GdSnO (P4/nmm, #129); optB86b-vdW+U; calculated energy band gap 0.00 eV
Pb2Hg3Te5 (I-4m2, #119); evGW0@r²SCAN; calculated energy band gap 0.79 eV
InNi2Sn (P4/mmm, #123), cell parameters taken from PdNi2Sn; r²SCAN+rVV10; calculated energy band gap 0.00 eV
NaClF2 (P63/mmc); DD-r²SCANH; calculated energy band gap 7.41 eV
Cu5In (C2/m, #12), -3% isotropic strain within the (001) plane; hybrid DFT (HSE06); calculated energy band gap 0.00 eV
InAl3Sb4 (P-4m2), on the lattice of GaAl3Sb4; DFT-PBEsol; calculated energy band gap 0.95 eV
orthorhombic CsPbBr3; AM05; calculated energy band gap 2.86 eV
Mg2SeTe (R3m, #160), -1.2% isotropic strain within the (0001) plane; hybrid DFT (HSE06); calculated energy band gap 2.56 eV